ωB97M-V//r2SCAN+rVV10 run on pristine wurtzite ZnO(10-10), ligand transfer O* + CF4 → O-CF3* + F*, which hands F to a top Zn atom (originally bonded to 3 O), 1.34 nm² surface cell (remark: not checked against measurements) finished: forward activation barrier starting from the adsorbed reactant = 2.46 eV, energy of the transition state relative to the isolated reactants = 2.15 eV, activation energy of the reverse reaction = 3.93 eV, overall activation energy, taken as the largest climb from any state to a later one = 2.46 eV
r2SCAN-D4//ωB97X-D3(BJ) run on gas-phase dissociative electron attachment e⁻ + AsH2(NMe2) → AsH2⁻ + NMe2 (remark: not checked against measurements) finished: thermodynamic threshold (T = 0 K) = 0.86 eV